Simulation summary

According to RPBE//r²SCAN+rVV10, the reaction H(g) → H(surface) on initially bare bixbyite In2O3(111), after adsorbing 2.3 H per nm² (1.78 nm² cell) (remark: not checked against measurements; electrons probably enter the slab's conduction band, so it's sensitive to the cell and method) has a ΔEr averaged over coverage from 0 to this value of -2.77 eV.
According to RPBE//r²SCAN+rVV10, the reaction O(g) → O(surface) on O-covered Rh(100) at a coverage of 3.5 O atoms/nm², starting from the clean surface (1.15 nm² cell) (remark: r2SCAN+rVV10 missed its lab check) has a ΔEr averaged over coverage from 0 to this value of -4.59 eV.